Computed values

PbAtI (Cm) by r²SCAN+rVV10 => mean At–neighbor distance (3 nearest neighbors) 3.305 Å, mean I–neighbor distance (3 nearest neighbors) 3.244 Å
Pb4AtI7 (Cm) by r²SCAN+rVV10 => mean At–neighbor distance (3 nearest neighbors) 3.300 Å, mean I–neighbor distance (3 nearest neighbors) 3.238 Å